crystal; system; functional; remark; result
beta-silicon nitride; vacancy on the N sublattice (V_N), charge +2, spin 1/2, on the N site with 3 Si at a mean 1.73 Å, about Cs symmetry, nucleus: N with 3 Si at 1.68 to 1.76 Å, 4.71 Å from the atom with the most spin; HSE06 hybrid DFT; this charge is never the stable one; "a_iso(¹⁴N) 12.0 MHz; nitrogen-14 anisotropic hyperfine parameter (A∥ − a)/2 2.05 MHz; CQ(¹⁴N) -1.91 MHz; η_EFG 0.21; Voronoi atomic spin population ρ 0.041 electrons; s-projected spin magnetization within the atom's PAW sphere 0.004 electrons"
wurtzite gallium nitride; vacancy on the Ga sublattice (V_Ga), charge 0, spin 3/2, about C3v symmetry, nucleus: N with 3 Ga at 1.92 Å, with the most spin, mean of 4 alike; DD-PBE0 on HSE06 geometries; -; "a_iso(¹⁴N) 11.5 MHz; nitrogen-14 anisotropic hyperfine parameter (A∥ − a)/2 10.2 MHz; CQ(¹⁴N) 2.86 MHz; Voronoi atomic spin population ρ 0.662 electrons"
2H-aluminum nitride; H–H complex (H_i–H_i), charge -1, spin 1/2, about C3v symmetry, nucleus: N with 4 Al at 1.88 to 1.90 Å, 2.36 Å from the atom with the most spin, mean of 3 alike; r2SCAN on HSE06 geometries; "this charge is never the stable one; in a test radical the isotropic part was over 25% off the all-electron value"; "a_iso(¹⁴N) 7.47 MHz; nitrogen-14 anisotropic hyperfine parameter (A∥ − a)/2 2.65 MHz"